Simulation summary

According to revTPSS, Nb2Co3Cu in No. 166 (-2% biaxial strain in the (10-10) plane) has a computed energy band gap of 0.00 eV.
At the evGW0@r2SCAN level, SrPbW2O8 in No. 82 shows a computed direct gap E_g,dir of 6.210 eV.
According to PBEsol, ordered TlCd0.5Zn0.5F3 in No. 225 has an atomic volume of 15.3 Å³ per atom.
According to MACE-MPA-0 (machine-learned potential), Zr6FeNi in I4/mmm has a lowest Γ-point phonon frequency excluding acoustic modes (imaginary reported as negative) of 66.38 cm⁻¹.
According to PBEsol, chalcopyrite ZnSiP2 in No. 122 (-1.6% biaxial strain in the (001) plane) has a harmonic mean of the directional hole effective masses of 0.296 m0, an elastic strain energy of 4.553 meV/atom and a mean biaxial stress (tension positive) of -2.415 GPa. Experimentally, unstrained ZnSiP2 (I-42d) has a hole mass of 0.4 m_e.
According to PET-OMat-S (machine-learned potential), Ti5V2 in R-3m has an atomic volume of 16.2 Å³ per atom.
According to vdW-DF-cx, CoPtIr2Si5 in No. 156 (remark: doubtful: it includes the strain energy of another functional's geometry) has a heat of formation of -0.41 eV/atom.
At the PBEsol level, Zr2MnPt9 in No. 123 shows a speed of sound (shear waves, polycrystal) of 2.427 km s⁻¹ and a θ_D from the mean sound velocity of 324.1 K.
According to PBEsol, FePt6Ni in P4/mmm (-2% biaxial strain in the (001) plane) has a net magnetic moment μ of 0.59 μ_B/atom.
According to SevenNet-l3i5 (machine-learned potential), Pb4GeS2Se3 in R-3m (-1.5% biaxial strain in the (11-20) plane) has an elastic strain energy of 3.436 meV/atom and a mean biaxial stress (tension positive) of -1.364 GPa.
According to PET-OMat-S (machine-learned potential), SrNiO3 in No. 186 (-0.75% biaxial strain in the (11-20) plane) has an atomic volume of 12.2 Å³ per atom.
According to HSE12s+SOC, ordered BaZn0.5Mg0.5 in No. 44 has a density of states within about 0.2 eV of the Fermi energy of 0.973 states/eV per atom and a mean carrier speed at the Fermi energy of 3.382 10⁵ m/s.
According to r2SCAN, Ti2Ni4ZnAl in No. 164 has a heat of formation of -0.45 eV/atom.
According to PET-MAD-S 1.6 (machine-learned potential), TaPt6Ge in P4/mmm has a B_0 of 186 GPa.
At the BLYP level, Ir4CuNi3 in No. 38 shows a density of states within about 0.4 eV of the Fermi energy of 1.321 states/eV per atom.
At the PET-OMat-S (machine-learned potential) level, Bi3SbV4O16 in No. 3 (+1.6% biaxial strain in the (100) plane) shows an elastic strain energy of 2.225 meV/atom and a mean biaxial stress (tension positive) of 1.527 GPa.